DFT (r2SCAN) run on amorphous InGaZnO4 (a-InGaZnO4), Ga atom (bonded to 4 O; 1.63 Å from the defect) at an O vacancy (charge 0; the missing O was bonded to 2 Ga and 1 Zn; nearest metals Ga at 1.6 Å, Zn at 1.6 Å, Ga at 1.7 Å, Zn at 3.1 Å and In at 3.3 Å) (remark: such values missed their lab check; a learned potential made the glass) finished: nuclear quadrupole coupling constant C_Q of ⁷¹Ga = 7.5 MHz, quadrupolar asymmetry parameter ηQ = 0.11